Formula, System, Theory, Remark, Segregation energy from the film's middle (negative if favorable) [eV per Si]
a free-standing (001) film of 6 cation layers cut from polar orthorhombic (Pca21) HfO2, "polar axis c, 1×2 cell, with 2 × (OH⁻ added on the positive face and H⁺ added on the negative face), doped with 1 Si for Hf per 52 Å² cell, dopants in the outermost cation layer at the polarization's positive face", PBEsol on r²SCAN+rVV10 geometries, the same calculation in r2SCAN+rVV10 missed its lab check, -1.336